Calculated properties

[a mean-field microkinetic model on r2SCAN+rVV10//rev-vdW-DF2 (worse than guessing on published processes)] Ru-on-Ru(10-11) thermal ALD (precursor: Ru(ethylbenzene)(1,3-butadiene), reactant: O2), doses: 10 Pa for 2 s then 100 Pa for 10 s, with 5 s purges, PhEt: ethylbenzene (remark: this model missed its lab check; the precursor already loosens a ligand as it lands; the model has no sink for the precursor's carbon, so any that stays limits growth; saturation is unsure, as dense layers rebuild the surface): lowest temperature of the ALD window (scanned from 50 to 400 °C) = 225 °C
[r2SCAN+rVV10//rev-vdW-DF2] atomic Si adsorbed on Si-terminated TaSi2(10-12) precovered with 7.9 Si per nm², A = 1.53 nm² (remark: the same calculation in rev-vdW-DF2 missed its lab check on clean surfaces): formation energy (against SiH4(g) and H2(g)) = 0.09 eV, change in adsorption energy from the clean surface (positive if weaker) = 0.35 eV
[r²SCAN] zinc blende GaAs, vacancy–Zn complex (V_{As}–Zn_{Ga}), in the q = +2 charge state: Bader charge of As (mean over 3 atoms 3.0 Å from the defect's centre) = -0.68 e, Bader charge of Ga (mean over 3 atoms 3.7 Å from the defect's centre) = 0.61 e, Bader charge of Ga (mean over 3 atoms 4.2 Å from the defect's centre) = 0.68 e, Bader charge of As (mean over 2 atoms 4.3 Å from the defect's centre) = -0.65 e, Bader charge of Ga (mean over 3 atoms 4.9 Å from the defect's centre) = 0.67 e, Bader charge of As (mean over 3 atoms 5.3 Å from the defect's centre) = -0.66 e
[HSE] diamond (C), Sn–B complex (Sn_{C}–B_{C}), charge-state-specific ground-state geometry (remark: the pair may not be bound): lowest principal value of the elastic dipole (positive if it expands the crystal) (charge -1, Fermi level at the valence band top) = 52.7 eV, middle principal value of the elastic dipole (positive if it expands the crystal) (charge -1, Fermi level at the valence band top) = 52.7 eV, highest principal value of the elastic dipole (positive if it expands the crystal) (charge -1, Fermi level at the valence band top) = 53.6 eV
[r²SCAN] RhSi in Pnma, free-standing 1.28 nm thick (001) film, 16 atomic layers, both faces Si-terminated and cut 0.93 Å above the next Rh layer (remark: this method missed its lab check on elements' work functions): work function = 4.80 eV
[ωB97M(2) with measured sublimation enthalpies and rev-vdW-DF2's formation energy of the solid] gas-to-solid reaction forming one TiSi2(s) from TiI4(g) and 4 SiH3CH3(g), with 2 SiI2(g), 4 H2(g) and 4 CH4(g) as by-products (remark: the same calculation in ωB97M-V missed its lab check): reaction enthalpy at 298 K = 1.63 eV
[PBEsol on r2SCAN geometries] fluorinated bixbyite In2O3(111) with 3.4 bridging F per nm², recoil ejection of F from the surface, kick 50° from the outward normal at a random open azimuth to the outermost F, which has 2 F-In bonds to the surface, 1.78 nm² cell at 0 K (remark: not checked against measurements): frozen-atom removal energy (to take neutral F far away with every atom frozen) = 5.03 eV
[HSE06-D3(BJ)//r2SCAN+rVV10 with a ωB97M-V cluster correction] α-cristobalite SiO2(101) with 4.9 single silanols per nm², reaction O-SnCl3* + H2O → O-SnCl2(OH)* + HCl (co-reactant's ligand exchange; following O-H* + SnCl4 → O-SnCl3* + HCl; the grafted Sn is bonded to one O of the surface), 1.63 nm² cell (remark: not checked against measurements): adsorption energy before reaction (negative if bound) = -1.02 eV, reaction energy (from the separated reactants to the separated products) = 0.41 eV, reaction energy (from the separated reactants to the adsorbed products, before desorption) = -0.03 eV, desorption energy of the gaseous product = 0.43 eV